Simulation summary

C at the Σ11 (113)[1-10] symmetric tilt grain boundary in bcc Mo, one solute atom per 0.99 nm²; r2SCAN (remark: this method missed its lab check); E<sub>seg</sub>,min (from a bulk Mo interstitial site, negative if bound) -3.07 eV